DFT results

When orthorhombic Zn(OH)2 [No. 19] is calculated with r²SCAN (remark: signs depend on the cell's orientation), the electrooptic constant r63 is 0.64 pm/V, the electrooptic constant r52 is 0.57 pm/V and the electrooptic constant r41 is 0.48 pm/V.
We ran r²SCAN + spin-orbit coupling on SnS [Cmc21] and found that its Seebeck tensor component Saa at 600 K without doping is 234 μV/K, its Seebeck tensor component Saa at 900 K without doping is 61 μV/K, its intrinsic Sbb(600 K) is -780 μV/K, its intrinsic Sbb(900 K) is -579 μV/K, its intrinsic Seebeck coefficient along the c axis at 600 K is 601 μV/K and its intrinsic Seebeck coefficient along the c axis at 900 K is 298 μV/K.
We ran r²SCAN + spin-orbit coupling on tetragonal Nd2BiN [No. 129] (remark: The undoped crystal's own electrons and holes change the coefficient by 10 μV/K or more up to 10²⁰ per cm³ at 300 K, up to 10²¹ at 600 K and up to 10²¹ at 900 K, and the second set's often at heavier doping and lower temperature too. Those values, of which some even have their sign reversed, hang on the overlap, and on giving electrons and holes the same relaxation time. r2SCAN can close a real gap. In the DFT code and without spin-orbit coupling, HSE06 gives these bands no gap) and found that its intrinsic conductivity per unit relaxation time (σ/τ) at T = 300 K is 26 ×10¹⁸ per Ω m s, its intrinsic conductivity per unit relaxation time (σ/τ) at T = 600 K is 28 ×10¹⁸ per Ω m s and its intrinsic conductivity per unit relaxation time (σ/τ) at T = 900 K is 33 ×10¹⁸ per Ω m s.
When rhombohedral Mg2ZnWO6 [No. 146] is calculated with r²SCAN, the atomization energy per atom with SOC is 5.43 eV per atom.
When orthorhombic ZnFeF5·2H2O [No. 74] is calculated with r²SCAN+U and HSE06, the wavenumber ν̃ of the most intense IR line is 3629 cm-1, the IR intensity of the most intense mode is 1912 km/mol, the ΣI_IR is 6870 km/mol and the maximum polar-mode LO frequency ωLO is 3673 cm-1.
We ran HSE06 + spin-orbit coupling on half-Heusler ScAuSn [F-43m] and found that its intrinsic thermopower at 300 K with a scattering rate proportional to the density of states is 148 μV/K, its intrinsic thermopower at 600 K with a scattering rate proportional to the density of states is 77 μV/K and its intrinsic thermopower at 900 K with a scattering rate proportional to the density of states is 53 μV/K.
When tetragonal Cs3CoCl5 [No. 140] is calculated with r²SCAN+U+rVV10 and HSE06, the ε(0) is 5.5.
We ran r²SCAN on triclinic CuGeF6 [No. 2] (remark: without LO-TO splitting) and found that its highest Γ-point phonon frequency is 658 cm-1.
When holes in Sr4Ta2O9 [P63/m] is calculated with r²SCAN + spin-orbit coupling (remark: The holes are so heavy that they may hop rather than move in bands, which the calculation assumes), the Seebeck coefficient at 300 K and a carrier concentration of 1e+18 cm⁻³ is 756 μV/K, the Seebeck coefficient at 300 K and a carrier concentration of 1e+19 cm⁻³ is 558 μV/K, the Seebeck coefficient at 300 K and a carrier concentration of 1e+20 cm⁻³ is 359 μV/K and the Seebeck coefficient at 300 K and a carrier concentration of 1e+21 cm⁻³ is 161 μV/K.
We ran HSE06 + spin-orbit coupling on conduction electrons in trigonal ZnSnTeO6 [No. 150] and found that its Seebeck coefficient at 900 K and a carrier concentration of 1e+18 cm⁻³ is -472 μV/K, its Seebeck coefficient at 900 K and a carrier concentration of 1e+19 cm⁻³ is -277 μV/K and its Seebeck coefficient at 900 K and a carrier concentration of 1e+20 cm⁻³ is -111 μV/K.
When tetragonal Gd2Hf2O5S2 [No. 139] is calculated with r²SCAN, the dNN(Hf–O) is 1.94 angstrom, the dNN(Gd–O) is 2.51 angstrom and the dNN(Gd–S) is 2.89 angstrom.
We ran HSE06 + spin-orbit coupling on p-type conduction in monoclinic MgZn2Te3 [No. 9] and found that its Seebeck coefficient at 600 K and a carrier concentration of 1e+18 cm⁻³ is 576 μV/K, its Seebeck coefficient at 600 K and a carrier concentration of 1e+19 cm⁻³ is 378 μV/K, its Seebeck coefficient at 600 K and a carrier concentration of 1e+20 cm⁻³ is 192 μV/K and its Seebeck coefficient at 600 K and a carrier concentration of 1e+21 cm⁻³ is 61 μV/K.
When hexagonal Y3CuGeS7 [No. 173] (at 300 K) is calculated with r²SCAN, the κL is 2.0 W/(m K), the isotopically pure κph is 2.1 W/(m K), the phonon thermal conductivity for a grain size of 100 nm is 1.4 W/(m K), the lattice thermal diffusivity (D_lat) is 1.1 mm²/s, the constant-volume volumetric heat capacity ρc_v is 1.83 MJ/(m³ K) and the heat-capacity-weighted anharmonic phonon linewidth as a percentage of frequency is 2.0.
When conduction electrons in orthorhombic Zr3O3N2 [No. 63] is calculated with HSE06 + spin-orbit coupling, the Seebeck coefficient at 300 K and a carrier concentration of 1e+18 cm⁻³ is -557 μV/K, the Seebeck coefficient at 300 K and a carrier concentration of 1e+19 cm⁻³ is -361 μV/K, the Seebeck coefficient at 300 K and a carrier concentration of 1e+20 cm⁻³ is -180 μV/K and the Seebeck coefficient at 300 K and a carrier concentration of 1e+21 cm⁻³ is -57 μV/K.
When Mg4CdTe5 [P3m1] is calculated with r²SCAN + spin-orbit coupling, the intrinsic a-axis conductivity normalised by the relaxation time τ at 900 K is 2.3e-05 ×10¹⁸ per Ω m s.
When hexagonal LiSmGe [No. 189] is calculated with r²SCAN, the rms vibrational amplitude of lithium along a single axis at T = 0 K is 0.087 angstrom, the rms vibrational amplitude of samarium along a single axis at T = 0 K is 0.036 angstrom and the rms vibrational amplitude of germanium along a single axis at T = 0 K is 0.043 angstrom.
We ran r²SCAN on monoclinic MgP2O6 [No. 15] and found that its phonon free energy Fph(50 K) is 100 meV per atom, its phonon free energy Fph(100 K) is 99 meV per atom, its phonon free energy Fph(200 K) is 93 meV per atom, its phonon free energy Fph(298 K) is 81 meV per atom, its phonon free energy Fph(600 K) is 15 meV per atom and its phonon free energy Fph(1000 K) is -123 meV per atom.
When holes in AgCu2PS4 [I-42m] is calculated with r²SCAN + spin-orbit coupling, the Seebeck coefficient at 900 K and a carrier concentration of 1e+18 cm⁻³ is 828 μV/K, the Seebeck coefficient at 900 K and a carrier concentration of 1e+19 cm⁻³ is 630 μV/K, the Seebeck coefficient at 900 K and a carrier concentration of 1e+20 cm⁻³ is 432 μV/K and the Seebeck coefficient at 900 K and a carrier concentration of 1e+21 cm⁻³ is 235 μV/K.
When trigonal Ca10(PO4)6S [No. 147] (at 300 K) is calculated with r²SCAN, the phonon frequency at which cumulative κ_lat reaches 50% of the total is 77 cm-1 and the phonon frequency at which cumulative κ_lat reaches 90% of the total is 237 cm-1.
When tetragonal BaTe3 [No. 113] is calculated with r²SCAN and r²SCAN+rVV10, the maximum polar-mode LO frequency ωLO is 167 cm-1.
When p-type conduction in monoclinic Ag2Ga2TeSe3 [No. 5] is calculated with HSE06 + spin-orbit coupling, the Seebeck coefficient at 300 K and a carrier concentration of 1e+18 cm⁻³ is 402 μV/K, the Seebeck coefficient at 300 K and a carrier concentration of 1e+19 cm⁻³ is 221 μV/K, the Seebeck coefficient at 300 K and a carrier concentration of 1e+20 cm⁻³ is 106 μV/K and the Seebeck coefficient at 300 K and a carrier concentration of 1e+21 cm⁻³ is 49 μV/K.
When triclinic KEuMo2O8 [No. 2] (at 300 K) is calculated with r²SCAN, the median free path ℓ of the phonons that carry heat is 9.4 nm, the median group velocity of heat-carrying phonons is 2.0 km/s and the median relaxation time of heat-carrying phonons is 4.2 ps.
When p-type conduction in monoclinic NaSbS2 is calculated with HSE06 + spin-orbit coupling, the highest power factor normalised by the relaxation time at 300 K is 2.8 ×10¹⁰ W/(m K² s), the highest power factor normalised by the relaxation time at 600 K is 11 ×10¹⁰ W/(m K² s) and the highest power factor normalised by the relaxation time at 900 K is 21 ×10¹⁰ W/(m K² s).
When tetragonal DyPt3B [No. 99] is calculated with r²SCAN, the rms vibrational amplitude of dysprosium along a single axis at T = 0 K is 0.035 angstrom, the rms vibrational amplitude of platinum along a single axis at T = 0 K is 0.030 angstrom and the rms vibrational amplitude of boron along a single axis at T = 0 K is 0.061 angstrom.
When conduction electrons in monoclinic Ba2TaN3 [No. 15] is calculated with r²SCAN + spin-orbit coupling, the Seebeck coefficient at 900 K and a carrier concentration of 1e+18 cm⁻³ is -664 μV/K, the Seebeck coefficient at 900 K and a carrier concentration of 1e+19 cm⁻³ is -466 μV/K, the Seebeck coefficient at 900 K and a carrier concentration of 1e+20 cm⁻³ is -272 μV/K and the Seebeck coefficient at 900 K and a carrier concentration of 1e+21 cm⁻³ is -118 μV/K.
We ran r²SCAN on monoclinic BaCuSi2P3 [No. 11] and found that its temperature derivative of the conduction band minimum energy at 300 K without thermal expansion is -0.18 meV/K, its zero-point renormalization of the conduction band minimum at fixed lattice parameters is -34 meV and its conduction band edge shift at 300 K (fixed lattice) is -73 meV.
We ran r²SCAN and r²SCAN+rVV10 on monoclinic ordered Hf0.5Ti0.5S2 [No. 10] and found that its maximum polar-mode LO frequency ωLO is 364 cm-1.
When monoclinic BiCrO3 [No. 15] is calculated with HSE, the ion-clamped dielectric constant is 6.07, the refractive index is 2.46, the birefringence is 0.067, the below-bandgap Fresnel reflectance is 0.179 and the optical polarizability is 8.93 Å³ per formula unit.
When monoclinic FeH2P2O7 [No. 15] is calculated with r²SCAN+U, the upper limit of the phonon spectrum is 2935 cm-1, the highest zone-center longitudinal optical phonon frequency is 2935 cm-1, the average phonon frequency ⟨ω⟩ is 691 cm-1, the Debye temp. (from avg. phonon frequency) is 1325 K, the max. phononic bandgap width is 1371 cm-1 and the phonon zero-point energy EZP is 128.5 meV per atom.
When hexagonal VWSe2S2 [No. 187] is calculated with r²SCAN+U+rVV10 and HSE06, the maximum squared thickness-shear coupling factor is 0.3 %, the largest effective e31 of a substrate-clamped film is 0.21 C/m2 and the energy harvesting figure of merit in the optimum orientation is 0.3 GPa.
We ran r²SCAN+rVV10 and r²SCAN on monoclinic Sr2ZnSbN [No. 11] and found that its wavenumber ν̃ of the most intense IR line is 597 cm-1, its IR intensity of the most intense mode is 1403 km/mol, its ΣI_IR is 3384 km/mol and its maximum polar-mode LO frequency ωLO is 657 cm-1.
We ran r²SCAN+U+rVV10 on rhombohedral MnBr2 [No. 166] (remark: without LO-TO splitting) and found that its highest Γ-point phonon frequency is 215 cm-1.